Calculations on Rb2ThI6 (space group Fm-3m) with HSEsol yield a net magnetization of 0.00 μ_B/atom.
With r²SCAN+rVV10, we obtain for Cs2SnI2Br4 (space group P42/mnm) a net magnetization of 0.00 μ_B/atom.
Calculations on SrPd (space group Pnma) with r2SCAN yield a net magnetization of 0.00 μ_B/atom.
With HSE06, we obtain for Li3FeSe2I2 (space group P-4m2) a net magnetization of 0.00 μ_B/atom.